Calculated properties

We ran r²SCAN+D3(BJ)-ATM on the (110) face of orthorhombic KO (potassium peroxide) (Cmce) (9.6 Å thick film) and found that its electron affinity (EA) is 0.53 eV.
We ran vdW-DF3-opt2 on Ti2NbC2N (I4mm) and found that its theoretical VBM–CBM gap is 0.00 eV.
When monoclinic Si2CGe (Cm) is calculated with GGA-PBEsol, the electronic density of states near the Fermi level (within about 0.4 eV) is 0.153 states/eV per atom.
When MoCo2Al (P4/mmm) is calculated with HISS, the electronic density of states near the Fermi level (within about 0.2 eV) is 0.218 states/eV per atom and the average band velocity magnitude at EF is 8.246 10⁵ m/s.
We ran GGA-PBEsol on the V(Rb) (q = 0) defect (site 2 of 2) in orthorhombic Rb2Li4SbBi (Pmm2) (supercell of 32 atoms) and found that its average nearest-neighbor outward relaxation at the defect site is -0.034 Å and its max. displacement of host atoms is 0.152 Å.
When the Ga(Sn) defect in tetragonal Au4In2SnSb (I4/mmm) (substitution level 1/4) is calculated with r²SCAN+SOC (remark: doubtful), the electronic density of states near the Fermi level (within about 0.4 eV) is 0.361 states/eV per atom.
We ran HISS+SOC on the (010) face of orthorhombic Ca2GeS4 (Fddd) (12.1 Å thick film) and found that its IP is 7.17 eV.
When Ir2IBr5 (P1) is calculated with rVV10, the conduction-band effective mass is 0.88 mₑ.
We ran HSE06 hybrid DFT on tetragonal WFe5Al4 (P4/mmm) and found that its net magnetic moment μ is 1.28 μB/atom.
We ran N12 on the (11-20) face of hexagonal NbCu2 (P6/mmm) (10.6 Å thick film) (remark: doubtful: it includes the strain energy of another functional's geometry) and found that its surface energy per unit area is 2.30 J/m².
We ran r2SCAN meta-GGA on the (11-20) face of hexagonal Ti4InC2P (P-6m2) (4.7 Å thick film) and found that its mean nearest-neighbor separation is 2.200 Å, its slab thickness d between the centres of the outermost atoms is 3.765 Å and its shortest interatomic contact is 1.980 Å.
When monoclinic In3GaAl3N7 (Cm) is calculated with PET-OMAD-S (machine-learned potential), the bulk modulus K is 162 GPa.
We ran GGA-PBEsol on the Rh(Pb) defect in tetragonal lead titanium oxide (substitution level 1/8) and found that its theoretical widest DOS gap near the Fermi level EF is 1.506 eV and its theoretical gap between the highest occupied and lowest unoccupied levels is 0.000 eV.
When the (11-20) face of rhombohedral HgZn4STe4 (R3m) (6.4 Å thick film) is calculated with HSE06 hybrid DFT, the theoretical VBM–CBM gap is 2.33 eV.
When the (11-20) face of rhombohedral SrPdNiZn (R3m) (4.3 Å thick film) is calculated with HSE06 hybrid DFT (remark: doubtful: it includes the strain energy of another functional's geometry), the surface energy per unit area is 0.98 J/m².
When orthorhombic MgLa2 (Cmcm) is calculated with r2SCAN meta-GGA, the electronic density of states near the Fermi level (within about 0.2 eV) is 1.164 states/eV per atom.
When the V(Al) (q = 0) defect (site 1 of 3) in monoclinic CoPtNi3Al3 (Pm) (relative to the pure elements, supercell of 24 atoms) is calculated with HSE06 hybrid DFT (remark: doubtful: it includes the strain energy of another functional's geometry), the formation energy E_f is 3.18 eV.
We ran optB88-vdW on the Pb(Sn) defect (site 1 of 4) in orthorhombic Ba2Ga3Sn5 (C222) (substitution level 1/15) (remark: doubtful: it includes the strain energy of another functional's geometry) and found that its substitution energy is 0.17 eV.
We ran r²SCAN+D3(BJ)-ATM+SOC on Sb2SSe2 (C2/m) and found that its cell volume per atom is 26.3 Å³ per atom.
We ran r2SCAN meta-GGA on the (110) face of tetragonal Ti2RuAu (P4/mmm) (4.3 Å thick film) and found that its electronic density of states near the Fermi level (within about 0.2 eV) is 1.058 states/eV per atom.
We ran BEEF-vdW on tetragonal Gd2AgZn (P4/mmm) and found that its electronic density of states near the Fermi level (within about 0.2 eV) is 0.927 states/eV per atom, its average band velocity magnitude at EF is 2.638 10⁵ m/s, its spin polarization around the Fermi energy is -3.79 % and its max. atomic spin moment ms is 6.869 μB.
When orthorhombic Gd3SnO (C222) is calculated with HISS, the max. atomic spin moment ms is 7.140 μB.
We ran HSE06 hybrid DFT on Sr2SnO2S2 (C2/m) and found that its E_f is -1.99 eV atom⁻¹.
We ran HSEsol on Sr substituting for La in LaNiO3 (R-3c) (1 in 8) and found that its total spin magnetic moment of the cell is 7 μB and its max. atomic spin moment ms is 1.128 μB.